Calculations on Mo-terminated A15 Mo3Si(110) with a flat, clean surface (cut with its top layer 0.86 Å above the next (Mo) layer, termination variant 1, primitive surface cell) with LAK + Boltzmann transport (remark: the same calculation in r2SCAN missed its lab check on pure metals) yield a diffuseness 1 - p of electron scattering (share of drift momentum lost, 0 if specular) of 0.312, an added resistivity times thickness per surface of a thick film (averaged over current directions) of 5.27 μΩ cm nm, an added resistivity times thickness per surface of a thick film (current along [001]) of 2.13 μΩ cm nm, an added resistivity times thickness per surface of a thick film (current along [1-10]) of 8.42 μΩ cm nm, a diffuseness 1 - p of electron scattering (share of drift momentum lost, 0 if specular) (before relaxation) of 0.345 and an added resistivity times thickness per surface of a thick film (if it were fully diffuse) of 16.91 μΩ cm nm.

Calculations on the clean, atomically smooth (110) surface of body-centered cubic molybdenum (minimal surface repeat unit) with r2SCAN + Boltzmann transport (remark: this method missed its lab check) yield a diffuseness 1 - p of electron scattering (share of drift momentum lost, 0 if specular) of 0.099, an added resistivity times thickness per surface of a thick film (averaged over current directions) of 1.04 μΩ cm nm, an added resistivity times thickness per surface of a thick film (current along [001]) of 1.32 μΩ cm nm, an added resistivity times thickness per surface of a thick film (current along [1-10]) of 0.76 μΩ cm nm, a diffuseness 1 - p of electron scattering (share of drift momentum lost, 0 if specular) (before relaxation) of 0.106 and an added resistivity times thickness per surface of a thick film (if it were fully diffuse) of 10.54 μΩ cm nm.

With PBEsol + Boltzmann transport, we obtain for fcc Al(111) with 8.1 N atoms per nm², deposited at random and annealed (mean of 2 samples, 111 Å² surface cell) (remark: the same calculation in r2SCAN missed its lab check) a diffuseness 1 - p of electron scattering (share of drift momentum lost, 0 if specular) of 0.848 and an added resistivity times thickness per surface of a thick film of 7.57 μΩ cm nm.

With PBEsol + Boltzmann transport, we obtain for Al-adsorbed hcp Ru(0001) surface with one Al adatom per surface cell (surface cell area 101 Å²) (remark: the same calculation in r2SCAN missed its lab check) a diffuseness 1 - p of electron scattering (share of drift momentum lost, 0 if specular) of 0.321, an added resistivity times thickness per surface of a thick film of 2.31 μΩ cm nm, a diffuse-scattering cross-section per defect of 29.0 Å² and a rise in resistivity times thickness over the clean surface's, scaled to one defect per nm² of 2.09 μΩ cm nm.

With PBEsol + Boltzmann transport, we obtain for fcc Ir(111) under a thin melt-quenched Ta layer (layer of 26 atoms per nm², mean of 2 samples, 102 Å² surface cell) (remark: the same calculation in r2SCAN missed its lab check; a learned potential made the layer; so thin a layer can crystallize, which makes the result depend on the cell) a diffuseness 1 - p of electron scattering (share of drift momentum lost, 0 if specular) of 0.751 and an added resistivity times thickness per surface of a thick film of 4.41 μΩ cm nm.

With PBEsol + SOC + Boltzmann transport, we obtain for fcc Ir(100) roughened by a two-layer-high mound of about one monolayer of its own atoms (118 Å² surface cell) (remark: the same calculation in r2SCAN missed its lab check) a diffuseness 1 - p of electron scattering (share of drift momentum lost, 0 if specular) of 0.874 and an added resistivity times thickness per surface of a thick film of 6.72 μΩ cm nm.

With LAK + Boltzmann transport, we obtain for fcc Cu(111) surface with one Ta adatom per surface cell (surface cell area 89 Å²) (remark: the same calculation in r2SCAN missed its lab check; a lower electronic state was found but not used) a diffuseness 1 - p of electron scattering (share of drift momentum lost, 0 if specular) of 0.739, an added resistivity times thickness per surface of a thick film of 8.68 μΩ cm nm, a diffuse-scattering cross-section per defect of 47.5 Å² and a rise in resistivity times thickness over the clean surface's, scaled to one defect per nm² of 5.57 μΩ cm nm.

Calculations on Al-terminated D022 Al3Ti(101) with a flat, clean surface (surface termination: first layer 0.87 Å above second layer ((Ti)), primitive in-plane cell) with LAK + Boltzmann transport (remark: the same calculation in r2SCAN missed its lab check on pure metals) yield a diffuseness 1 - p of electron scattering (share of drift momentum lost, 0 if specular) of 0.440, an added resistivity times thickness per surface of a thick film (averaged over current directions) of 13.26 μΩ cm nm, an added resistivity times thickness per surface of a thick film (current along [010]) of 10.74 μΩ cm nm, an added resistivity times thickness per surface of a thick film (current along [10-1]) of 15.76 μΩ cm nm, a diffuseness 1 - p of electron scattering (share of drift momentum lost, 0 if specular) (before relaxation) of 0.443 and an added resistivity times thickness per surface of a thick film (if it were fully diffuse) of 30.12 μΩ cm nm.